tetragonal Pd2NiSn (space group P4/mmm, No. 123) by DFT (r2SCAN) -> Pd–Ni nearest-neighbor distance 2.76 angstrom, Pd–Sn nearest-neighbor distance 2.76 angstrom
Zr3AuIn2 (space group P4/mmm) by DFT (r2SCAN) -> Zr–Au nearest-neighbor distance 2.97 angstrom, first-neighbor distance r(In–In) 3.14 angstrom, first-neighbor distance r(Zr–Zr) 3.14 angstrom
rhombohedral Cs4CaBr6 (space group R-3c, No. 167) by r2SCAN+rVV10 -> Ca–Br nearest-neighbor distance 2.91 angstrom, Cs–Br nearest-neighbor distance 3.53 angstrom
ZrTiCo (space group P21/m) by DFT (r2SCAN) -> Ti–Co nearest-neighbor distance 2.35 angstrom, Zr–Co nearest-neighbor distance 2.64 angstrom
monoclinic TlFePuO6 (space group C2/c, No. 15) by r2SCAN+U -> Fe–O nearest-neighbor distance 1.97 angstrom, Pu–O nearest-neighbor distance 1.99 angstrom, Tl–O nearest-neighbor distance 2.09 angstrom
tetragonal MnAu3Zn2 (space group P4/mmm, No. 123) by DFT (r2SCAN) -> Au–Zn nearest-neighbor distance 2.72 angstrom, Mn–Au nearest-neighbor distance 2.78 angstrom
monoclinic KAgSe2 (space group C2/c, No. 15) by r2SCAN+rVV10 -> first-neighbor distance r(Se–Se) 2.46 angstrom, Ag–Se nearest-neighbor distance 2.55 angstrom, K–Se nearest-neighbor distance 3.23 angstrom
orthorhombic FrCrVF6 (space group Imma, No. 74) by r2SCAN+U -> Cr–F nearest-neighbor distance 1.92 angstrom, V–F nearest-neighbor distance 2.05 angstrom, Fr–F nearest-neighbor distance 3.09 angstrom
CaCuCl4 (space group P21/c) by r2SCAN+U+rVV10 -> Cu–Cl nearest-neighbor distance 2.28 angstrom, Ca–Cl nearest-neighbor distance 2.71 angstrom
cubic Cs2RbCoH6 (space group Fm-3m, No. 225) by DFT (r2SCAN) -> Co–H nearest-neighbor distance 1.57 angstrom, Rb–H nearest-neighbor distance 2.81 angstrom, Cs–H nearest-neighbor distance 3.16 angstrom
hexagonal Zr3PbC2 (space group P63/mmc, No. 194) by DFT (r2SCAN) -> Zr–C nearest-neighbor distance 2.27 angstrom, Zr–Pb nearest-neighbor distance 3.18 angstrom
Sr2CuF7 (space group C2/c) by DFT (r2SCAN) -> Cu–F nearest-neighbor distance 1.76 angstrom, Sr–F nearest-neighbor distance 2.37 angstrom
tetragonal TlSn2Cl5 (space group I4/mcm, No. 140) by r2SCAN+rVV10 -> Sn–Cl nearest-neighbor distance 2.60 angstrom, Tl–Cl nearest-neighbor distance 3.35 angstrom
Tl3Np2VS6 (space group C2/m) by DFT (r2SCAN) -> V–S nearest-neighbor distance 2.59 angstrom, Np–S nearest-neighbor distance 2.75 angstrom, Tl–S nearest-neighbor distance 3.19 angstrom
Sc4FeRh (space group C2/c) by DFT (r2SCAN) -> Sc–Fe nearest-neighbor distance 2.64 angstrom, Sc–Rh nearest-neighbor distance 2.69 angstrom
Mg3IrPd2Sn3 (space group P-62m) by DFT (r2SCAN) -> Mg–Ir nearest-neighbor distance 2.67 angstrom, Mg–Pd nearest-neighbor distance 2.78 angstrom, Ir–Sn nearest-neighbor distance 2.82 angstrom